According to HSEsol, neutral V(Ag) (next to 8 Ag and 4 Au) in Ag7 Au2 In1 Sn2 (Amm2) (36 atoms per supercell) (remark: doubtful) has a density of states within about 0.4 eV of the Fermi energy of 0.265 states/eV per atom.